## Si2CO6 (C222)
PBE+D3 results
remark: doubtful
hole mass (harmonic mean over directions): 2.436 m_e

## BN (P-6m2), sheet, 2 layers
DFT (LDA) results
cleavage energy: 0.2 J/m²

## InGaAl2Sb4 (I-42m)
PET-OMat-S (machine-learned potential) results
longitudinal speed of sound in a polycrystal: 4.069 km/s
transverse speed of sound in a polycrystal: 2.295 km/s
elastic Debye temperature: 240.4 K

## WMoSe4 (P-6m2)
GFN1-xTB (tight binding) results
shear modulus (Hill average): 29.63 GPa
Young's modulus (Hill average): 74.05 GPa
elastic constant C11: 152.6 GPa
elastic constant C12: 25.36 GPa
elastic constant C13: 9.85 GPa
elastic constant C33: 76.54 GPa

## Pt7Au (Fm-3m), Pt-site Pb (Pb_Pt) (next to 12 Pt), on 1 of 28 sublattice sites
DFT (r2SCAN) results
density of states within about 0.4 eV of the Fermi level: 1.077 states/eV per atom

## Ni (nickel), substitutional Zn (Zn_Ni), on 1 of 27 sublattice sites
DFT-PBE results
density of states within about 0.4 eV of the Fermi level: 1.499 states/eV per atom
spin polarisation near the Fermi level: -65.46 %
net spin moment of the cell: 15.61 μB
largest spin moment on one atom: 0.660 μB

## PtSSe (P2_1/m), ultrathin sheet, thickness of 2 layers
rev-vdW-DF2 results
ionization potential: 5.5 eV

## WTe2 (tungsten(IV) telluride), ultrathin sheet, at an in-plane biaxial strain of -0.75%
MS2 results
ionization potential: 4.8 eV

## rutile SnO2 (P42/mnm)
HSEsol results
calculated band gap: 2.7 eV
observed: band gap = 3.6 eV (bulk)

## TaVS5 (Pmm2), ultrathin sheet, thickness of 2 layers
PBE+D3(BJ) results
cleavage energy: 0.3 J/m²

## SrMg2FeH8 (P-3m1), (10-10) surface, 7.8 Å film
MS2 results
remark: doubtful
ionization potential: 4.4 eV

## RuCo5 (C2/m), (100) surface, 12.2-Å-thick slab
DFT-PBEsol results
surface energy: 2.6 J/m²